At the r²SCAN and r²SCAN+rVV10 level, antarcticite (CaCl₂·6H₂O) shows a static dielectric constant κ of 6.8.
According to r²SCAN+U and HSE06, Co3MnS4 (P-43m) has a static dielectric constant κ of 7.7.
At the r2SCAN meta-GGA level, BeGeN2 (Pna21) shows a static dielectric constant κ of 9.2.
According to r2SCAN meta-GGA, PdIn₆Ga₂O₈ (Fm3̄m) has a static dielectric constant κ of 14.9.
According to r2SCAN meta-GGA, Ba₂H₃Br (P3̄m1) has a static dielectric constant κ of 10.6.
According to r²SCAN and r²SCAN+rVV10, TlBiTe₂ (R3̄m) has a static dielectric constant κ of 95.3.
At the r2SCAN meta-GGA level, Mg6ZrO8 (Fm-3m) shows a static dielectric constant κ of 12.2.
At the r²SCAN+U and HSE06 level, suzukiite (BaVSi₂O₇) shows a static dielectric constant κ of 7.3.
According to r2SCAN meta-GGA, Ag6SeSF2 (P1) has a static dielectric constant κ of 14.3.
According to r2SCAN meta-GGA, delafossite LuAgO2 (R-3m) has a static dielectric constant κ of 10.3.
At the PBEsol+U level, TiVO₃ (R3̄) shows a static dielectric constant κ of 24.9.
At the r²SCAN and HSE06 level, Sr₅O(AsO₄)₃ (P6₃/m) shows a static dielectric constant κ of 9.4.